At the r²SCAN level, TiTaMn in Imma shows a resistivity times mean free path along worst axis of 23.6 ×10⁻¹⁶ Ω m² and a spin polarisation of current of 26 %.